DFT results

[HSE] BiScO₄ (I4₁md, no. 109): calculated least direct gap = 1.36 eV, calculated band gap with spin-orbit coupling = 1.39 eV
[HSE] Sn2IF3 (C2221): calculated least direct gap = 3.56 eV, calculated band gap with spin-orbit coupling = 3.27 eV, density = 4.75 g/cm³, energy above competing phases = -2 meV/atom